Calculated properties

formula  case  functional  remark  thermodynamic energy threshold E_thr at 0 K [eV]
gas-phase dissociative ionization e⁻ + BMe2(SiMe3) → BMe(SiMe3) + CH3⁺ + 2 e⁻  -  B2GP-PLYP-D3(BJ)//ωB97X-D3(BJ)  not checked against measurements  13.93
gas-phase ion-pair formation e⁻ + Mg(EtCp)F → MgF⁺ + EtCp⁻ + e⁻  -  B2GP-PLYP-D3(BJ)//ωB97X-D3(BJ)  not checked against measurements  9.63
gas-phase dissociative ionization e⁻ + NbF4(NEtMe) → NbF3(NEtMe)⁺ + F + 2 e⁻  -  B2GP-PLYP-D3(BJ)//ωB97X-D3(BJ)  not checked against measurements  12.02
gas-phase dissociative electron attachment e⁻ + Pt(MeCp)Me2(NH2) → Pt(MeCp)Me2 + NH2⁻  -  PBE0-D3(BJ)//ωB97X-D3(BJ)  not checked against measurements  1.53
gas-phase dissociative ionization e⁻ + V(NtBu)I3 → V(NtBu)I2 + I⁺ + 2 e⁻  -  B2GP-PLYP-D3(BJ)//ωB97X-D3(BJ)  not checked against measurements; the double hybrid and the other functionals disagree; includes a large, rough spin-orbit shift; spin-contaminated  14.19
gas-phase dissociative ionization e⁻ + GeCl3(SMe) → GeCl3 + SMe⁺ (rearranged) + 2 e⁻  -  r2SCAN-D4//ωB97X-D3(BJ)  not checked against measurements  10.86
the gas-phase dissociative electron attachment e⁻ + Ta(NH2)5 → Ta(NH2)4⁻ + NH2  -  CCSD(T)//ωB97X-D3(BJ)  not checked against measurements  3.63
reaction LaCl2(NiPr2)(g) + e⁻ → LaCl(NiPr2)⁺(g) + Cl(g) + 2e⁻  -  B2GP-PLYP-D3(BJ)//ωB97X-D3(BJ)  not checked against measurements  10.24
gas-phase dissociative ionization e⁻ + W(CO)5(PMe3) → W(CO)5⁺ + PMe3 + 2 e⁻  -  r2SCAN-D4//ωB97X-D3(BJ)  not checked against measurements  10.82
gas-phase ion-pair formation e⁻ + SiCl2(NMe2)2 → SiCl2(NMe2)⁻ + NMe2⁺ (rearranged) + e⁻  -  PBE0-D3(BJ)//ωB97X-D3(BJ)  not checked against measurements  7.70
gas-phase dissociative ionization e⁻ + Hf(allyl)(NMe2)3 → Hf(NMe2)3 + allyl⁺ + 2 e⁻  -  r2SCAN-D4//ωB97X-D3(BJ)  not checked against measurements  11.06
gas-phase dissociative ionization e⁻ + Pt(CO)2(NCMe) → Pt(CO)2⁺ + MeCN + 2 e⁻  NCMe: acetonitrile  CCSD(T)//ωB97X-D3(BJ)  not checked against measurements  9.41
gas-phase ion-pair formation e⁻ + SiMe2(NHtBu) → SiMe2⁻ + NHtBu⁺ (rearranged) + e⁻  -  CCSD(T)//ωB97X-D3(BJ)  not checked against measurements  7.76
gas-phase ion-pair formation e⁻ + ScEt3 → ScEt2⁺ (rearranged) + C2H5⁻ + e⁻  -  B2GP-PLYP-D3(BJ)//ωB97X-D3(BJ)  not checked against measurements  8.52
gas-phase dissociative electron attachment e⁻ + LaH(tBu)2 → La(tBu)2⁻ (rearranged) + H  -  B2GP-PLYP-D3(BJ)//ωB97X-D3(BJ)  not checked against measurements  2.18
gas-phase dissociative ionization e⁻ + MnCp(CO)2(PF3) → MnCp(CO)(PF3) + CO⁺ + 2 e⁻  -  PBE0-D3(BJ)//ωB97X-D3(BJ)  not checked against measurements; the double hybrid and the other functionals disagree; a ground state's spin is unsure  16.12
the gas-phase dissociative ionization e⁻ + W(CO)4(thf) → W(CO)4 + THF⁺ + 2 e⁻  thf: tetrahydrofuran  r2SCAN-D4//ωB97X-D3(BJ)  not checked against measurements  10.50
gas-phase dissociative ionization e⁻ + Cu(acac)(py) → Cu(acac) + pyridine⁺ + 2 e⁻  acac: acetylacetonato, py: pyridine  r2SCAN-D4//ωB97X-D3(BJ)  not checked against measurements  10.37
gas-phase ion-pair formation e⁻ + Co(acac)(C2H4) → Co(C2H4)⁺ + acac⁻ + e⁻  acac: acetylacetonato  PBE0-D3(BJ)//ωB97X-D3(BJ)  not checked against measurements  8.07
gas-phase dissociative ionization e⁻ + TiH(iPr)3 → Ti(iPr)3 + H⁺ + 2 e⁻  -  ωB97M-V//ωB97X-D3(BJ)  not checked against measurements  16.23
gas-phase ion-pair formation e⁻ + WCl5(NHtBu) → WCl5⁻ + NHtBu⁺ (rearranged) + e⁻  -  B2GP-PLYP-D3(BJ)//ωB97X-D3(BJ)  not checked against measurements  4.20
gas-phase dissociative electron attachment e⁻ + SbH2(NEt2) → SbH2 + NEt2⁻  -  CCSD(T)//ωB97X-D3(BJ)  not checked against measurements  1.30
the gas-phase ion-pair formation e⁻ + MgCpPh → MgCp⁺ + Ph⁻ + e⁻  -  PBE0-D3(BJ)//ωB97X-D3(BJ)  not checked against measurements  8.69
gas-phase dissociative electron attachment e⁻ + NiCl2(OMe2) → NiCl(OMe2)⁻ (as loosely held pieces) + Cl  -  CCSD(T)//ωB97X-D3(BJ)  not checked against measurements; a ground state's spin is unsure; an electronic state is unsure  3.25
gas-phase ion-pair formation e⁻ + WCp(NO) → WCp⁺ + NO⁻ + e⁻  -  CCSD(T)//ωB97X-D3(BJ)  not checked against measurements; some of this molecule's thresholds have a large triples correction; a ground state's spin is unsure  10.12
gas-phase ion-pair formation e⁻ + MnCp(C2Me2)(CO) → Mn(C2Me2)(CO)⁺ + Cp⁻ + e⁻  C2Me2: 2-butyne  r2SCAN-D4//ωB97X-D3(BJ)  not checked against measurements; a ground state's spin is unsure  7.74
gas-phase ion-pair formation e⁻ + GeCl2(NMe2) → GeCl2⁻ + NMe2⁺ (rearranged) + e⁻  -  PBE0-D3(BJ)//ωB97X-D3(BJ)  not checked against measurements  5.66
gas-phase dissociative ionization e⁻ + IrCp(CO)(thf) → IrCp(CO) + THF⁺ + 2 e⁻  thf: tetrahydrofuran  r2SCAN-D4//ωB97X-D3(BJ)  not checked against measurements; a ground state's spin is unsure  9.98
dissociative electron attachment to gas-phase WOCl4(OH2) yielding O⁻ and WCl4(OH2)  -  CCSD(T)//ωB97X-D3(BJ)  not checked against measurements; some of this molecule's thresholds have a large triples correction  4.71
gas-phase dissociative ionization e⁻ + TiH(vinyl)3 → TiH(vinyl)2 + C2H3⁺ + 2 e⁻  -  CCSD(T)//ωB97X-D3(BJ)  not checked against measurements; some of this molecule's thresholds have a large triples correction  11.60
gas-phase ion-pair formation e⁻ + CrO2Et2 → CrO2Et⁻ (rearranged) + C2H5⁺ + e⁻  -  ωB97M-V//ωB97X-D3(BJ)  not checked against measurements; unsure, as CCSD(T) disagrees; the double hybrid and the other functionals disagree  7.25
gas-phase dissociative electron attachment e⁻ + BCl2(OSiMe3) → BCl(OSiMe3) + Cl⁻  -  CCSD(T)//ωB97X-D3(BJ)  not checked against measurements  1.61